{"formula": "CuAl2", "sg": "I4/mmm", "xc": "DFT (PBEsol)", "density of states N(E) averaged over approximately EF ± 0.2 eV [states/eV per atom]": 0.364, "avg. Fermi velocity vF [10⁵ m/s]": 11.43}
{"formula": "rhombohedral CuGaCr2Se6", "sg": "R3, #146", "case": "-0.5% uniaxial strain parallel to [0001]", "xc": "DFT (PBEsol)", "density of states N(E) averaged over approximately EF ± 0.2 eV [states/eV per atom]": 0.347, "near-EF spin polarization [%]": 53.63, "maximum atom-resolved spin moment [Bohr magnetons]": 2.530, "energy difference ΔE with respect to the unstrained lattice [meV atom⁻¹]": 0.080, "uniaxial stress σ (positive in tension) [GPa]": -0.215}
{"formula": "TiBiFe2O6", "sg": "R3", "case": "+3% biaxial strain in the (0001) plane", "xc": "DFT (PBEsol)", "remark": "doubtful", "energy difference ΔE with respect to the unstrained lattice [meV atom⁻¹]": 14.98}
{"formula": "RuNiSi4", "sg": "R-3m", "xc": "SevenNet-0 (machine-learned potential)", "shear modulus (VRH average) [GPa]": 3.42, "Hill Young's modulus EH [GPa]": 10.18, "elastic stiffness constant C11 [GPa]": 140.9, "elastic stiffness constant C12 [GPa]": 136.4, "elastic stiffness constant C13 [GPa]": 138.6, "elastic stiffness constant C33 [GPa]": 167.9}